Computed values

Formula	Symmetry	Method	Remark	Result
NaAg4I5	I4/mmm, no. 139	DFT (PBEsol)	-	shear modulus (Hill average) 12.61 GPa; Young's modulus (Hill average) 34.11 GPa; elastic constant C11 53.52 GPa; elastic constant C12 33.21 GPa; elastic constant C13 26.78 GPa
Hf3Nb3Au2	R32, no. 155	PET-OMAD-S (machine-learned potential)	-	shear modulus (Hill average) 68.45 GPa; Young's modulus (Hill average) 178.4 GPa; highest zone-centre vibration of the computed cell 238.8 cm⁻¹; energy of mixing from Nb3Au and Hf3Au in the Pm-3n structure -23.70 meV/atom; Poisson's ratio (Hill average) 0.303; longitudinal speed of sound in a polycrystal 4.228 km/s
Ra2YAsO6	Fm-3m, no. 225	DFT (PBEsol)	-	shear modulus (Hill average) 86.65 GPa; Young's modulus (Hill average) 217.1 GPa; Poisson's ratio (Hill average) 0.253; longitudinal speed of sound in a polycrystal 5.583 km/s; transverse speed of sound in a polycrystal 3.213 km/s
ordered TaW1.5Mo0.5	Amm2, no. 38	PET-OMat-S (machine-learned potential)	-	shear modulus (Hill average) 95.63 GPa; Young's modulus (Hill average) 254.7 GPa; highest zone-centre vibration of the computed cell 229.6 cm⁻¹; energy of mixing from W5Mo and Ta5Mo in the Cmmm structure -84.44 meV/atom; Poisson's ratio (Hill average) 0.332; longitudinal speed of sound in a polycrystal 4.765 km/s
SrAuAg	P-6m2	PET-OMat-S (machine-learned potential)	-	shear modulus (Hill average) 15.20 GPa; Young's modulus (Hill average) 40.79 GPa; elastic constant C11 82.61 GPa; elastic constant C12 59.01 GPa; elastic constant C13 27.73 GPa; elastic constant C33 40.87 GPa
MnAlSi	I4/mmm, no. 139	PET-OMat-S (machine-learned potential)	-	shear modulus (Hill average) 39.30 GPa; Young's modulus (Hill average) 106.9 GPa; elastic constant C11 214.3 GPa; elastic constant C12 108.0 GPa; elastic constant C13 69.10 GPa; elastic constant C33 222.0 GPa
Ba2SrBr6	P-62m, no. 189	PET-MAD-S 1.6 (machine-learned potential)	-	shear modulus (Hill average) 14.23 GPa; Young's modulus (Hill average) 37.13 GPa; elastic constant C11 51.67 GPa; elastic constant C12 26.12 GPa; elastic constant C13 22.37 GPa; elastic constant C33 42.32 GPa
Cu6Si2N	Fm-3m	PET-OMAD-S (machine-learned potential)	-	shear modulus (Hill average) 36.62 GPa; Young's modulus (Hill average) 101.6 GPa; elastic constant C11 226.6 GPa; elastic constant C12 111.6 GPa; elastic constant C44 26.84 GPa; Poisson's ratio (Hill average) 0.387
TiMo2Al	F-43m, no. 216	MACE-MPA-0 (machine-learned potential)	-	shear modulus (Hill average) 43.65 GPa; Young's modulus (Hill average) 121.2 GPa; elastic constant C11 206.7 GPa; elastic constant C12 166.6 GPa; elastic constant C44 72.95 GPa; Poisson's ratio (Hill average) 0.388
ordered In0.5Al0.5Se	I4/mcm, no. 140	PET-OMAD-S (machine-learned potential)	-	shear modulus (Hill average) 22.83 GPa; Young's modulus (Hill average) 54.85 GPa; elastic constant C11 57.53 GPa; elastic constant C12 18.65 GPa; elastic constant C13 9.14 GPa; elastic constant C33 88.78 GPa
Hf4AuC2P	P-6m2, no. 187	PET-OMat-S (machine-learned potential)	-	shear modulus (Hill average) 86.33 GPa; Young's modulus (Hill average) 220.9 GPa; elastic constant C11 273.6 GPa; elastic constant C12 96.16 GPa; elastic constant C13 117.0 GPa; elastic constant C33 301.6 GPa
CuScO2	C2/m	DFT (PBEsol)	doubtful: it relaxed to a cell whose proportions differ from the given one's by over 8%	shear modulus (Hill average) 46.20 GPa; Young's modulus (Hill average) 125.6 GPa; elastic constant C11 217.1 GPa; elastic constant C12 72.22 GPa; elastic constant C13 108.8 GPa; elastic constant C33 392.3 GPa
antiperovskite Rb3AuO	-	DFT (PBEsol)	-	shear modulus (Hill average) 10.07 GPa; Young's modulus (Hill average) 25.42 GPa; elastic constant C11 38.92 GPa; elastic constant C12 7.30 GPa; elastic constant C44 7.38 GPa; Poisson's ratio (Hill average) 0.263
Bi3SbSeTe5	Cm	SevenNet-0+D3(BJ) (machine-learned potential)	-	shear modulus (Hill average) 12.33 GPa; Young's modulus (Hill average) 33.56 GPa; highest zone-centre vibration of the computed cell 155.8 cm⁻¹; energy of mixing from Sb4SeTe5 and Bi4SeTe5 in the C2/m structure 2.239 meV/atom; Poisson's ratio (Hill average) 0.361
Cu4SiP	R-3m	PET-OMat-S (machine-learned potential)	-	shear modulus (Hill average) 41.19 GPa; Young's modulus (Hill average) 110.3 GPa; elastic constant C11 167.2 GPa; elastic constant C12 88.56 GPa; elastic constant C13 84.87 GPa; elastic constant C33 179.4 GPa
VNbP2	Pmc21, no. 26	PET-MAD-S 1.6 (machine-learned potential)	-	shear modulus (Hill average) 99.52 GPa; Young's modulus (Hill average) 240.0 GPa; Poisson's ratio (Hill average) 0.206; longitudinal speed of sound in a polycrystal 6.831 km/s; transverse speed of sound in a polycrystal 4.157 km/s; elastic Debye temperature 556.4 K
MnNi2Al3	P4/mmm, no. 123	r2SCAN meta-GGA	doubtful	shear modulus (Hill average) 72.53 GPa; Young's modulus (Hill average) 183.5 GPa; elastic constant C11 187.8 GPa; elastic constant C12 84.95 GPa; elastic constant C13 116.8 GPa; elastic constant C33 158.0 GPa
Cs5K3S2Se2	Cm	PET-OMAD-S (machine-learned potential)	-	shear modulus (Hill average) 5.28 GPa; Young's modulus (Hill average) 14.28 GPa; highest zone-centre vibration of the computed cell 170.0 cm⁻¹; energy of mixing from Cs4SSe and K4SSe in the R-3m structure 20.94 meV/atom; Poisson's ratio (Hill average) 0.353; longitudinal speed of sound in a polycrystal 2.635 km/s
Mg3Zn4S5Se2	R3m, no. 160	PET-OMAD-S (machine-learned potential)	-	shear modulus (Hill average) 22.17 GPa; Young's modulus (Hill average) 59.43 GPa; elastic constant C11 95.06 GPa; elastic constant C12 47.79 GPa; elastic constant C13 39.30 GPa; elastic constant C33 115.3 GPa
SrMgCdH6	P312	PET-OMat-S+D3(BJ) (machine-learned potential)	-	shear modulus (Hill average) 17.47 GPa; Young's modulus (Hill average) 45.51 GPa; highest zone-centre vibration of the computed cell 1311 cm⁻¹; Poisson's ratio (Hill average) 0.302; longitudinal speed of sound in a polycrystal 4.377 km/s; transverse speed of sound in a polycrystal 2.330 km/s
CuAl3P2Te2	P-4m2	PET-OMat-S+D3(BJ) (machine-learned potential)	-	shear modulus (Hill average) 32.30 GPa; Young's modulus (Hill average) 84.15 GPa; elastic constant C11 121.5 GPa; elastic constant C12 36.43 GPa; elastic constant C13 55.97 GPa; elastic constant C33 100.1 GPa
MgCuInTe3	Cm, no. 8	MACE-MPA-0 (machine-learned potential)	-	shear modulus (Hill average) 15.77 GPa; Young's modulus (Hill average) 42.05 GPa; Poisson's ratio (Hill average) 0.333; longitudinal speed of sound in a polycrystal 3.550 km/s; transverse speed of sound in a polycrystal 1.776 km/s; elastic Debye temperature 186.1 K
HfZr3C2As2	P3m1	DFT (PBEsol)	-	shear modulus (Hill average) 87.58 GPa; Young's modulus (Hill average) 225.0 GPa; elastic constant C11 238.8 GPa; elastic constant C12 121.8 GPa; elastic constant C13 140.3 GPa; elastic constant C33 298.4 GPa
CuAlO2	C2/m, no. 12	DFT (PBEsol)	-	shear modulus (Hill average) 82.44 GPa; Young's modulus (Hill average) 214.9 GPa; elastic constant C11 301.7 GPa; elastic constant C12 77.13 GPa; elastic constant C13 94.57 GPa; elastic constant C33 581.0 GPa
Y2Sc2InN5	Immm, no. 71	PET-OMAD-S (machine-learned potential)	-	shear modulus (Hill average) 117.7 GPa; Young's modulus (Hill average) 288.0 GPa; Poisson's ratio (Hill average) 0.223; longitudinal speed of sound in a polycrystal 7.479 km/s; transverse speed of sound in a polycrystal 4.465 km/s; elastic Debye temperature 630.2 K
SrS2O6	R3, no. 146	MACE-MPA-0+D3(BJ) (machine-learned potential)	-	shear modulus (Hill average) 6.28 GPa; Young's modulus (Hill average) 16.84 GPa; elastic constant C11 43.46 GPa; elastic constant C12 27.39 GPa; elastic constant C13 5.04 GPa; elastic constant C33 19.78 GPa
LuZr3	Pmm2, no. 25	MACE-MPA-0 (machine-learned potential)	-	shear modulus (Hill average) 40.15 GPa; Young's modulus (Hill average) 103.3 GPa; Poisson's ratio (Hill average) 0.287; longitudinal speed of sound in a polycrystal 4.193 km/s; transverse speed of sound in a polycrystal 2.292 km/s; elastic Debye temperature 262.5 K
ordered TaAl1.5In0.5	Fmmm, no. 69	PET-MAD-S 1.6 (machine-learned potential)	-	shear modulus (Hill average) 41.61 GPa; Young's modulus (Hill average) 107.9 GPa; Poisson's ratio (Hill average) 0.297; longitudinal speed of sound in a polycrystal 4.497 km/s; transverse speed of sound in a polycrystal 2.417 km/s; elastic Debye temperature 288.2 K
MgInNO	Pmc21	SevenNet-l3i5 (machine-learned potential)	-	shear modulus (Hill average) 42.15 GPa; Young's modulus (Hill average) 111.2 GPa; Poisson's ratio (Hill average) 0.319; longitudinal speed of sound in a polycrystal 5.718 km/s; transverse speed of sound in a polycrystal 2.949 km/s; elastic Debye temperature 403.3 K
Rb4HgP2	R-3m, no. 166	PET-OMAD-S (machine-learned potential)	-	shear modulus (Hill average) 6.74 GPa; Young's modulus (Hill average) 17.69 GPa; elastic constant C11 26.19 GPa; elastic constant C12 10.44 GPa; elastic constant C13 7.87 GPa; elastic constant C33 36.61 GPa
Ta4CrRu3N4	I4mm	PET-OMat-S (machine-learned potential)	-	shear modulus (Hill average) 129.0 GPa; Young's modulus (Hill average) 334.4 GPa; highest zone-centre vibration of the computed cell 589.9 cm⁻¹; energy of mixing from TaCrN and TaRuN in the P4/nmm structure 22.75 meV/atom; Poisson's ratio (Hill average) 0.296; longitudinal speed of sound in a polycrystal 5.832 km/s
NaTlSe2	P-6m2	PET-OMAD-S (machine-learned potential)	-	shear modulus (Hill average) 5.16 GPa; Young's modulus (Hill average) 14.37 GPa; elastic constant C11 31.97 GPa; elastic constant C12 20.54 GPa; elastic constant C13 17.18 GPa; elastic constant C33 27.88 GPa